Calculated properties

| crystal | symmetry | case | theory | remark | result |
|---|---|---|---|---|---|
| an isolated pair of neutral Zr and Lu atoms | - | lowest electronic state found, relative to the separate atoms | scalar-relativistic PBE0 | not checked against measurements | interaction energy (0.8 Å apart) 571.9 eV; interaction energy (0.9 Å apart) 347.6 eV; interaction energy (1 Å apart) 214.1 eV; interaction energy (1.1 Å apart) 133.9 eV; interaction energy (1.2 Å apart) 85.00 eV; interaction energy (1.3 Å apart) 54.37 eV |
| isolated system of one neutral manganese atom and one neutral osmium atom | - | pair energy minus the sum of the isolated-atom energies, lowest state found | scalar-relativistic PBE0 | not checked against measurements; lacks spin-orbit coupling, which matters here | interaction energy (1 Å apart) 131.3 eV; interaction energy (1.1 Å apart) 76.83 eV; interaction energy (1.2 Å apart) 44.20 eV; interaction energy (1.3 Å apart) 24.83 eV; interaction energy (1.4 Å apart) 13.55 eV; interaction energy (1.5 Å apart) 7.154 eV |
| gas-phase dissociative ionization e⁻ + SbH2Et → SbH2 + C2H5⁺ + 2 e⁻ | - | - | B2GP-PLYP-D3(BJ)//ωB97X-D3(BJ) | not checked against measurements | thermochemical threshold energy at 0 K 10.30 eV |
| rock-salt-structured MgO with Mg-site Be substitution (2 in 16 f.u.) | - | (111)-oriented film epitaxially constrained to the NbN lattice, one special quasirandom structure, space group P1 | r²SCAN+rVV10 | not checked against measurements | share of O in the valence band edge 0.98; share of O in the conduction band edge 0.50; share of Mg in the conduction band edge 0.43; share of Be in the conduction band edge 0.07 |
| surface reaction SiF₄_ads → SiF₃_ads + F_ads on Mo(110) with 14.3 × 10¹⁴ cm⁻² of preadsorbed Si | - | A = 1.12 nm² | r²SCAN+rVV10//rev-vdW-DF2 | the same calculation in rev-vdW-DF2 missed its lab check on clean surfaces' barriers; the clean surface's value is doubtful; it binds differently on the clean surface | energy of the transition state less that on the clean surface, both relative to the gas 0.97 eV |
| monoclinic ZrO₂ | P2₁/c, monoclinic | defect pair of O-site Cl and a H interstitial defect (Cl_O–Hᵢ), charge +2, at a 3-fold site of O, C1 symmetry, local vibrational mode: the highest of 2, mainly a stretch of O-H | PBEsol at r²SCAN's lattice | - | harmonic wavenumber 3341 cm-1 |
| an isolated pair of neutral Sr and Pd atoms | - | lowest electronic state found | scalar-relativistic r²SCAN | - | highest occupied orbital energy (1.3 Å apart) -3.25 eV; highest occupied orbital energy (1.4 Å apart) -3.26 eV; highest occupied orbital energy (1.5 Å apart) -3.31 eV; highest occupied orbital energy (1.6 Å apart) -3.37 eV; highest occupied orbital energy (1.8 Å apart) -3.53 eV; highest occupied orbital energy (2 Å apart) -3.67 eV |
| α-quartz SiO₂(0001) surface with 9.7 geminal OH groups per nm² | - | etch step (*O)2SiCl2 + HF(g) → (*O)SiCl2F + *OH (HF breaking the Si-O back bond), in-plane cell area of 1.44 nm² | HSE06-D3(BJ)//r²SCAN+rVV10 with a CCSD(T) cluster correction | not checked against measurements | adsorption energy before reaction (negative if bound) -0.42 eV; reaction energy (from the separated reactants to the product) 0.15 eV |
| an isolated pair of neutral Rh and Pb atoms | - | lowest electronic state found, relative to the separate atoms | scalar-relativistic r²SCAN | not checked against measurements | interaction energy (0.9 Å apart) 485.2 eV; interaction energy (1 Å apart) 307.6 eV |
| LaSi₂ | I4₁/amd, tetragonal | La–Si vacancy pair | r²SCAN + transition-state theory with r²SCAN vibrations | this method missed its lab check on diffusion in compounds; a lower path may exist | log10 of the defect's own diffusion coefficient in cm²/s at 300 °C (along c) -17.9 |
| α-Al₂O₃ | - | Al-site Au (Au_Al), charge state -2, off-center Au, free-carrier scattering neglected, defect concentration 1×10²⁰ cm⁻³, directionally averaged | HSE06 (partly with r²SCAN force constants) + T-matrix and Boltzmann transport | the same calculation in r2SCAN missed its lab check on dopants that give free carriers; the defect's scattering is probably a little low | lattice thermal conductivity at 300 K (with only the defect's force-constant change) 28.1 W/(m K) |
| SiCl₂F₂(ads) → SiClF₂(ads) + Cl(ads) on NiSi(111) with mixed Ni/Si termination | - | - | RPBE//rev-vdW-DF2 | not checked against measurements | reaction energy (each species adsorbed separately) -1.18 eV |
| amorphous Nb2O5 | - | one H2 molecule, at one cell's bottleneck, in a ring of 6 Nb and 6 O atoms, centred 2.03 Å from the nearest atom of the undisturbed glass, closest contact H to O 2.04 Å | rev-vdW-DF2 on r²SCAN+rVV10 geometries | not checked against measurements; a learned potential made the glass | barrier to permeation (highest point of the easiest path through the glass, relative to the free gas) 0.87 eV; barrier to diffusion (highest point of the easiest path through the glass, relative to the lowest site) 0.89 eV |
| gas-phase reaction AuMe3(PEt3) → AuMe3 + PEt3 | - | - | PBE0-D3(BJ) | this method missed its lab check | bond dissociation enthalpy at 298 K 190.6 kJ/mol; reaction entropy at 298 K and 1 bar 191 J/(mol K) |
| model native oxide of W: a-WO₃, 4.1 OH nm⁻² | - | reaction O-H* + MoO2Cl2 → O-MoO2Cl* + HCl at a full inhibitor layer of (dimethylamino)trimethylsilane (bound by SiMe3(NMe2) + H* → SiC3H9* + C2H7N; 2.7 per nm²), supercell area of 1.46 nm² | rev-vdW-DF2//r²SCAN+rVV10 | not checked against measurements; one patch of a glass that a learned potential made | reaction energy (from the separated reactants to the separated products) 1.70 eV |
| wurtzite GaN | - | Pt interstitial defect (Ptᵢ), spin state with total moment 1 μB for defect charge +1 and 0 μB for defect charge 0 | HISS + one-dimensional multiphonon theory with HSE06 coupling | other routes probably dominate; depends on where the coupling is taken; such values missed their lab check badly, and real capture can be far faster | direct multiphonon capture cross-section at 300 K (electron capture at charge +1) 1.5e-23 cm² |
| aluminum–scandium co-doped tetragonal HfO₂ (P42/nmc), on 6.25% and 6.25% of cation sites respectively, with 3.12% of O sites vacant as compensation | - | cell and ions relaxed to zero stress, single Hf₂₈Al₂Sc₂O₆₂ SQS cell | HSE06 | the same calculation in r2SCAN+rVV10 missed its lab check; the tetragonal cell is distorted, and is tetragonal only on average | mean static permittivity (at fixed strain) 25.0; lowest principal static permittivity (at fixed strain) 21.2; middle principal static permittivity (at fixed strain) 26.2; highest principal static permittivity (at fixed strain) 27.7 |
| non-crystalline In–Ga–Zn oxide with [In]:[Ga]:[Zn] = 2:1:2 | - | O atom (bonded to 1 In, 1 Ga and 2 Zn; 3.93 Å from the defect) at an O vacancy holding one H (charge -1; as H on metal; the missing O was bonded to 3 In and 1 Ga; nearest metals Ga at 1.6 Å, In at 2.2 Å, In at 2.4 Å, In at 2.5 Å and Ga at 3.4 Å) | r2SCAN | not checked against measurements; a learned potential made the glass; it may ionize in a larger cell; metals trap two of the electrons, and in HSE06 such forms are almost never as stable as charge +1; includes a lasting rearrangement of the glass; without the cell's charged background, about 0.2 eV higher per unit of positive charge; with the core hole its sign may differ | initial-state O 1s binding-energy shift (relative to its element's mean in the defect-free film) 0.00 eV; initial-state O 1s binding-energy shift (relative to the same atom without the defect) -0.13 eV |
| cyclo[C(C(CH₂)(CH₃))CHCHC(CH₃)CHCH]* + O* → cyclo[C(C(CH₂)₂)CHCHC(CH₃)CHCH]* + OH* on Ru(101̄5) | - | - | harmonic transition-state theory on optB88-vdW//rev-vdW-DF2 | the same calculation in rev-vdW-DF2 missed its lab check on barriers | log10 of the forward rate constant in s⁻¹ (200 °C, per site at unit coverages) -1.6; log10 of the forward rate constant in s⁻¹ (300 °C, per site at unit coverages) 0.9; log10 of the forward rate constant in s⁻¹ (400 °C, per site at unit coverages) 2.7; log10 of the backward rate constant in s⁻¹ (300 °C, per site at unit coverages) 1.6 |
| zinc-blende BP | F-43m | Cr on B's site, charge +1, 2 unpaired electrons, no free-carrier scattering, 1e20 defects/cm³ | HSE06 (partly with r²SCAN force constants) + T-matrix and Boltzmann transport | the same calculation in r2SCAN missed its lab check on dopants that give free carriers; leaves out scattering by the defect's spin or reorientation; from a small supercell, whose images affect the defect strongly | mean phonon-defect scattering rate from the mass change alone (1.5 THz) 0.063 ns⁻¹; mean phonon-defect scattering rate from the mass change alone (2 THz) 0.22 ns⁻¹; mean phonon-defect scattering rate from the mass change alone (3 THz) 1.4 ns⁻¹; mean phonon-defect scattering rate from the mass change alone (4 THz) 6.6 ns⁻¹; mean phonon-defect scattering rate from the mass change alone (6 THz) 120 ns⁻¹; mean phonon-defect scattering rate from the mass change alone (8 THz) 81 ns⁻¹ |
| wurtzite AlN with Y on 4.17% of the cation sites | - | stress-free, one quasi-random Al46Y2N48 cell | r²SCAN+rVV10 | not checked against measurements | lattice constant a 3.133 Å; lattice constant c 5.003 Å |
| β-Si3N4 | P63/m | Mg on Si's site next to interstitial O, charge -2, atom: Mg with 4 N at 1.94 to 2.02 Å and 1 O at 2.04 Å, part of the defect | HSE06 ΔSCF on r²SCAN geometries | such values missed their lab check, which had only other elements; the frozen core may make Mg's shifts 10 to 20% too large | core-level Mg 2p binding-energy shift (relative to Mg on Si's site at charge -2) 0.25 eV |
| SnO(001) with an amorphous Al₂O₃ overlayer | - | Sn atom (bonded to 4 O at 2.13 to 2.23 Å and 1 Al at 2.96 Å; 1.9 Å into the SnO from the interface) in a stack | HSE06 on HSE06+D3(BJ) geometries | one small model of the interface | intrinsic-atomic-orbital (IAO) charge of Sn (ground state) 1.02 e |
| fcc Rh Σ5 (001) twist grain boundary containing Si | - | one segregated atom for every 0.72 nm² of boundary | RPBE | only its sign in r2SCAN was checked against measurements | Rice-Wang change in the work of separation per solute atom (negative if embrittling) (solute left where the cleavage finds it) 0.08 eV |
| short-circuited thin-film capacitor of (001)-oriented P4mm PbTiO₃ contacted by the IrO₂ planes of two SrIrO₃(001) electrodes | - | PbO-terminated film of 17 cation planes, cubic perovskite SrIrO₃ electrodes coherently strained to the film, sharp interfaces, monodomain | spin-polarized r²SCAN+rVV10 on geometries relaxed without spin | the same calculation in HSE06 missed its lab check; a band edge is near the Fermi level in r2SCAN+rVV10, so carriers may spill into the film | electron barrier (interface that the polarization points away from) 1.32 eV; electron barrier (interface that the polarization points toward) 0.14 eV; hole barrier (interface that the polarization points away from) 0.68 eV; hole barrier (interface that the polarization points toward) 1.85 eV |
| gaseous MoCl5(NH2Me) | - | - | PBE0-D3(BJ) | - | shortest Mo-Cl distance (centre to ligand) 2.216 Å; longest Mo-Cl distance (centre to ligand) 2.306 Å; Mo-N distance (centre to ligand) 2.295 Å; intrinsic atomic orbital charge on the central Mo 1.25 e; Bader charge on the central Mo 2.16 e |
| an isolated pair of neutral Si and V atoms | - | lowest electronic state found, the interaction energy over the bare nuclei's repulsion | scalar-relativistic r²SCAN | not checked against measurements; r2SCAN's free V atom has a configuration that isn't the lowest in CCSD(T) | screening function (1.4 Å apart) 0.00284; screening function (1.5 Å apart) 0.00169; screening function (1.6 Å apart) 0.000843; screening function (1.8 Å apart) -0.000233; screening function (2 Å apart) -0.000765 |
| amorphous InGaZnO₄ with a low mass density of 5.53 g cm⁻³ | - | O atom (bonded to 2 In and 2 Ga; to 1 In and 2 Ga without the defect; 2.83 Å from the defect) at interstitial H (charge -1; as a hydroxyl; nearest metals Ga at 2.4 Å, Ga at 2.5 Å, Zn at 2.5 Å, Zn at 2.7 Å and In at 2.9 Å) | LAK on r²SCAN geometries | such values missed their lab check; a learned potential made the glass; metals trap two of the electrons, and in HSE06 such forms are almost never as stable as charge +1; includes a lasting rearrangement of the glass; the sign means little, as η is near 1 | quadrupole coupling C_Q of ¹⁷O 2.38 MHz |
| bare Cu(111) | - | O atom (in NO; bonded to N) of reacted FNO (split into F (on Cu) and NO (on Cu)), coverage 1.14 per nm² | r²SCAN on r²SCAN+rVV10 geometries | other products may be lower | Bader charge of O (ground state) -0.41 e; Bader charge of O (with the core hole, counting its charge) -0.46 e; adsorbate's gain of Bader electrons with the core hole (which overstates the charge transfer) 1.09 |
| the gas-phase reaction AlMe2(NEtMe) → AlMe(NEtMe) + Me | - | - | ωB97M(2)//PBE0-D3(BJ) | not checked against measurements | bond dissociation enthalpy at 298 K 354.4 kJ/mol |
| hydroxylated monoclinic HfO₂ (1̄11) facet with 2.3 terminal OH and 2.3 μ-OH groups per nm² | - | F atom (in F5W; bonded to W, and to Hf of the surface; F-W 2.11 Å, F-surface Hf 2.09 Å) of the adsorbed product of the step O-H* + WF6 → O-WF5* + HF, adsorbed at an areal density of 0.76/nm² | r²SCAN ΔSCF on r²SCAN+rVV10 geometries | its lab check passed, but had no case like this; the product may have lower forms | core-level F 1s binding energy (from the vacuum level of the adsorbate-free surface, calibrated to one measured line) 690.30 eV |
| rutile MgF2 | P42/mnm | C on F's site | r2SCAN | this charge state isn't settled | Bader charge of the C atom (defect charge +5) 2.64 e; Bader charge of the C atom (defect charge +3) 1.33 e; Bader charge of the C atom (defect charge +2) 0.54 e; Bader charge of the C atom (defect charge +1) -0.16 e; Bader charge of the C atom (defect charge 0) -0.83 e; Bader charge of the C atom (defect charge -1) -1.53 e |